At the ωB97M-V//r²SCAN+rVV10 level, the reaction C2H2(g) → C2H2* (addition to dangling bonds; one C atom bonds to each site) at an atom of a step's edge and a top atom bonded to it (bare C and bare Si) on otherwise H-covered 4H-SiC(0001) with bilayer steps (2.62 nm² cell) (remark: not checked against measurements) shows an adsorption energy of the reactant before it reacts (negative values mean binding) of -0.68 eV and an overall reaction energy, from the separated reactants to the product of -2.97 eV.

According to ωB97M-V//ωB97X-D3(BJ), gaseous MoCl5(SMe2) (name: pentachloro(dimethyl sulfide)molybdenum) (remark: not checked against measurements; far from the other functionals) has a VIE of 8.98 eV, an EA_v of 3.81 eV, an adiabatic electron affinity (EA_a) of 4.13 eV and a VDE of the anion of 4.28 eV.

According to RPBE ΔSCF on r²SCAN+rVV10 geometries, a surface Ru atom (bonded to 6 Al and 4 Ru, and to O and Mo of the adsorbate; 0.1 Å below the adsorbate-free surface's top heavy atom) beside reacted MoO2Cl2 (split into Cl2MoO (on Al and Ru) and O (on Al and Ru)) on RuAl(110) (clean surface) (surface concentration Γ = 1.00 nm⁻²) (remark: its lab check passed, but had no case like this; other products may be lower) has a Ru 3d5/2 relative binding energy (substrate line set to zero) of 0.81 eV.

At the LAK on r²SCAN geometries level, an O atom (bonded to 1 In and 3 Zn; 3.04 Å from the defect) at interstitial H (charge -1; as a hydroxyl; nearest metals Zn at 2.3 Å, In at 2.5 Å, Zn at 2.5 Å, In at 2.6 Å and Ga at 2.7 Å) in a-In–Ga–Zn–O with cation ratio In:Ga:Zn = 2:1:2 (remark: such values missed their lab check; a learned potential made the glass; it may ionize in a larger cell; metals trap two of the electrons, and in HSE06 such forms are almost never as stable as charge +1; includes a lasting rearrangement of the glass) shows a C_Q(¹⁷O) of 1.72 MHz.

According to scalar-relativistic r²SCAN, the Na–Cd pair (neutral atoms, isolated) (lowest electronic state found, interaction energy divided by the bare nuclear Coulomb repulsion) (remark: not checked against measurements) has a screening function at r = 1.8 Å of 0.00105, a screening function at r = 2 Å of 0.000608, a screening function at r = 2.2 Å of 0.000333, a screening function at r = 2.4 Å of 0.000157, a screening function at r = 2.6 Å of 4.63e-05 and a screening function at r = 2.8 Å of -2.13e-05.

At the DFT (r2SCAN) level, an excess Ru atom in non-crystalline Zn₂SiO₄ (q = -1, midgap Fermi level, mean over the most stable site in each supercell) (remark: not checked against measurements; a learned potential made the glass; charge or spin leaves the guest in some cells) shows a formation energy with μ_Ru = E(bulk Ru) of 4.70 eV and a dissolution energy with respect to a free Ru atom of -1.57 eV.

At the RPBE//rev-vdW-DF2 level, the bond-breaking step that turns adsorbed CH₃CH(CH₃)CH₃ into adsorbed CH₃CH(CH₂)CH₃ plus hydrogen adatom on Al/Sc-terminated Al₃Sc(111) shows an apparent activation barrier, referenced to the gas-phase reactant of 1.81 eV.

According to ωB97M-V/SMD//B3LYP-D4, the aq. reaction forming TiCl(OH)₃ plus Ti(OH)₄ from HCl plus Ti(OH)₃(OTi(OH)₃) (pure water as a continuum only, non-dissociated solutes at 1 mol/L) (remark: checked against only a few measurements) has a Gibbs free energy of reaction at 25 °C of -23.7 kJ mol⁻¹ and a reaction electronic energy of -12.1 kJ mol⁻¹.

At the r²SCAN-D4//PBE0-D3(BJ) level, the gas-phase reaction ReO3(OiPr) → ReO3H + Me2CO (remark: not checked against measurements) shows a one-step activation enthalpy at 298 K of 199.7 kJ mol⁻¹.

According to optB88-vdW//rev-vdW-DF2, SiI₃OH on Si-terminated hexagonal MoSi₂(101̄1) (remark: the same calculation in rev-vdW-DF2 missed its lab check) has an adsorbate binding energy (negative = attractive) of -0.93 eV and a ΔEf [H₂O(g)/SiH₄(g)/HI(g)/H₂(g) reference] of -3.83 eV.

At the ωB97X-D3(BJ) level, gaseous WEtF5⁻ (doublet, anion of: ethylpentafluorotungsten) shows a zero-point vibrational energy of 2.034 eV.

At the one-shot HSE06 on r²SCAN+rVV10 orbitals and geometries level, a free-standing ZrO₂ slab (parent phase: monoclinic P21/c, orientation: (011), cation layers: 8) (both in-plane lattice parameters strained by +1.5%, bare faces) (remark: this method missed its lab check; the k-mesh can miss a band edge) shows an ionisation energy I from bulk Ev (mean of top and bottom faces) of 6.89 eV.

At the optB88-vdW//rev-vdW-DF2 level, SiN* → N* + Si* on Al-terminated θ-CuAl₂(001) (remark: not checked against measurements) shows a surface reaction energy ΔE, each adsorbate in its own cell of -0.87 eV.

According to r²SCAN+rVV10, an F atom (in FXe; bonded to Xe) of reacted XeF2 (split into CH3FXe (with CH3 from the slab, with no bond to the surface) and F (on Si)) on α-cristobalite SiO₂(101) surface with 4.9 Si-CH₃ groups per nm² (surface concentration Γ = 0.61 nm⁻²) (remark: other products may be lower) has a fluorine–xenon bond length of 2.17 Å and a height along the surface normal, measured from the adsorbate-free slab's topmost heavy atom of 2.4 Å.

At the HISS level, Ca on Al's site in alpha-Al2O3 [R-3c] (net spin 3 μB at charge +2 and 2 μB at charge +1) (remark: the spin is unsure; this method missed its lab check) shows a trap level Et − Ev (+1/+2) of 0.69 eV and a trap depth Ec − Et (+1/+2) of 8.76 eV.

According to ωB97M-V//ωB97X-D3(BJ), the gas-phase dissociative ionization e⁻ + AlCpH → AlH + Cp⁺ + 2 e⁻ (remark: not checked against measurements) has a thermochemical onset at 0 K of 10.34 eV.

According to RPBE-D3//r²SCAN+rVV10, CF₂ adsorbed on monolayer MoS₂ (freestanding) (non-dissociative adsorption, θ = 0.72 nm⁻²) (remark: not checked against measurements) has an electronic adsorption energy ΔE_ads, exothermic negative of -0.13 eV.

According to ωB97M-V/SMD//B3LYP-D4, the first intermediate in the aqueous cleavage of the Si-O bond of Si(OSiH3)(OH)2-OSiH3 (a cluster model of SiO2) by HF with H3PO4 (3 further explicit waters, etchant at 1 mol/L, its parts already together, associative path; at this point: adduct) has a Wiberg bond index of the Si–O bond to the leaving group of 0.50, a net atomic charge of the silicon centre from intrinsic atomic orbitals of 1.90 e, a leaving-oxygen IAO charge of -0.99 e and a Si-F Wiberg bond order (new bond) of 0.46.

At the HSE06 on r²SCAN geometries level, an O atom (bonded to 1 In, 1 Ga and 1 Zn; 2.87 Å from the defect) at an O vacancy holding one H (charge -1; as H on metal; the missing O was bonded to 3 In and 1 Ga; nearest metals In at 1.6 Å, In at 1.8 Å, In at 2.2 Å, Zn at 3.5 Å and Ga at 3.6 Å) in InGaZnO₄ (amorphous) (remark: such values missed their lab check; a learned potential made the glass; metals trap two of the electrons, and in HSE06 such forms are almost never as stable as charge +1) shows a C_Q(¹⁷O) of 4.10 MHz.

According to scalar-relativistic ωB97M-V, an isolated pair of neutral Cu and Sn atoms (lowest electronic state found, head-on collision, by centre-of-mass energy) (remark: not checked against measurements) has a minimum approach distance at an energy of 1 eV of 1.875 Å, a minimum approach distance at an energy of 3 eV of 1.773 Å, a minimum approach distance at an energy of 10 eV of 1.585 Å, a minimum approach distance at an energy of 30 eV of 1.358 Å, a minimum approach distance at an energy of 100 eV of 1.102 Å and a minimum approach distance at an energy of 300 eV of 0.868 Å.

According to DFT (r2SCAN), an O atom (bonded to 1 In and 2 Ga; 3.84 Å from the defect) at an O vacancy holding one H (charge +1; as H on metal; the missing O was bonded to 3 Ga; nearest metals Ga at 1.8 Å, Ga at 2.0 Å, Ga at 2.1 Å, Ga at 2.8 Å and Ga at 3.4 Å) in a-In–Ga–Zn–O with cation ratio In:Ga:Zn = 1:4:1 (remark: not checked against measurements; a learned potential made the glass; without the cell's charged background, about 0.2 eV higher per unit of positive charge; with the core hole its sign may differ) has an initial-state O 1s core-level shift (CLS) from the mean O binding energy in the defect-free film of 0.17 eV and an O 1s BE shift (initial state only, same atom, defective minus pristine) of 0.33 eV.

At the PBEsol on HSE06 geometries level, an oxygen substitutional in carbon [Fd3̄m] (charge +1, spin 1/2, about C3v symmetry, nucleus: C with 4 C at 1.48 to 1.54 Å, 1.48 Å from the atom with the most spin, mean of 3 alike) shows an isotropic HFCC for ¹³C of -19.9 MHz, a ¹³C anisotropic hyperfine parameter b (A∥ = a + 2b) of 1.31 MHz and a Voronoi spin population of the atom of 0.006 electrons.

At the DFT (r2SCAN) level, antipolar orthorhombic (Pbca) Hf0.5Zr0.5O2 with Ta on 3.12% of the cation sites and N on 1.56% of the anion sites (stress-free, one quasi-random Zr16Hf15TaO63N cell) (remark: not checked against measurements) shows an energy relative to the polar orthorhombic Pca2_1 phase of -10.9 meV per formula unit.

According to DD-PBE0 on HSE06 geometries, gallium substituting for silicon in β-trisilicon tetranitride (charge 0, spin 1/2, about Cs symmetry, nucleus: Si with 4 N at 1.69 to 1.75 Å, 4.45 Å from the atom with the most spin, mean of 2 alike) has a Voronoi spin population of the atom of 0.000 electrons.

At the HSE06-D3(BJ)//r²SCAN+rVV10 level, AsH3 adsorbed on a-HfO₂ with a surface OH coverage of 6.7 per nm² (supercell area of 1.19 nm²) (remark: not checked against measurements; one patch of a glass that a learned potential made) shows a molecular ΔE_ads (negative for binding) of -0.68 eV.

According to hybrid DFT (HSE06), cobalt substituting for gallium in β-gallia [C2/m] (charge +1, spin 1/2, on the Ga site with 6 O at a mean 2.00 Å, about Cs symmetry, nucleus: Ga with 4 O at 1.82 to 1.90 Å, 3.3 Å from the atom with the most spin) (remark: the isotropic part lacks core polarization) has a ⁶⁹Ga isotropic hyperfine coupling of 12.5 MHz and a b(⁶⁹Ga) (axial hf term, A∥ = a + 2b) of 1.77 MHz.

At the optB88-vdW//rev-vdW-DF2 level, an OH adlayer on the Si-terminated PtSi(011) surface (axes b < a < c) (A = 1.58 nm²) (remark: not checked against measurements; the surface itself rearranges; may be far too high, as forms that rebuild the surface were set aside) shows an average formation energy per adsorbate at a coverage of 6.3 nm⁻², relative to gas-phase H₂O and H₂ of -1.37 eV and an average formation energy per adsorbate at a coverage of 11.4 nm⁻², relative to gas-phase H₂O and H₂ of -1.04 eV.

According to ωB97X-D3(BJ), gaseous TiCp(OMe)3⁻ (doublet, anion of: (cyclopentadienyl)trimethoxotitanium) has a shortest Ti–C bond length (central atom to ligand) of 2.405 Å, a longest Ti(center)–C(ligand) distance of 2.572 Å, a shortest Ti–O bond length (central atom to ligand) of 1.915 Å, a longest Ti(center)–O(ligand) distance of 1.929 Å, a min ∠(Cp–Ti–O) of 111 degrees and a Cp-Ti-O angle (max.) of 122 degrees.

According to PBE0-D3(BJ), the gas-phase reaction Si(SiMe3)Cl3 → SiCl3 + SiMe3 has a Si-Si distance to the leaving ligand in the reactant of 2.339 Å, a total Mayer-Wiberg bond order to the leaving ligand of 0.85, a relaxed stretching force constant of the bond being broken of 168 N/m, a Bader fragment charge of the leaving ligand before dissociation of 0.60 e and a bond snapping energy (electronic, unrelaxed fragments) of 345 kJ mol⁻¹.

According to rev-vdW-DF2, Co(tmeda) adsorbed on Co/Si-terminated CoSi2(110) (tmeda: tetramethylethylenediamine) has a shortest adsorbate-to-substrate Co–Si bond distance of 2.39 Å, a shortest adsorbate-surface Co-Co bond length of 2.66 Å, a longest carbon-nitrogen bond length in the adsorbate of 1.49 Å, a d_C–C of the adsorbed species of 1.53 Å and a Co–N bond length in the adsorbate of 2.28 Å.

At the rev-vdW-DF2//r²SCAN+rVV10 level, the reaction [C5H5N]* + Ru(PhEt)(Et-chd) → [C5H5N]Ru(PhEt)* + Et-chd (Ru(PhEt)(Et-chd) = (1-ethyl-1,4-cyclohexadiene)(ethylbenzene)ruthenium) at a full inhibitor layer of pyridine (bound by pyridine → pyridine*; 2.5 per nm²) on bare (0001) face of ruthenium (supercell area of 1.57 nm²) (remark: not checked against measurements; a spectator ligand has slipped on or left its metal) shows a reaction energy between isolated reactants and isolated products of -0.41 eV.

At the harmonic transition-state theory on RPBE//rev-vdW-DF2 level, *CO₂ → *CO + *O on Mo(110) predosed with oxygen to 10.7 atoms nm⁻² (A = 1.12 nm²) (remark: the layer has a lower arrangement that the search missed; the reactant is unbound in this method, so this means little) shows a log10 k_fwd (s⁻¹) at 200 °C of 10.7, a log10 k_fwd (s⁻¹) at 300 °C of 11.1 and a log10 k_fwd (s⁻¹) at 400 °C of 11.4.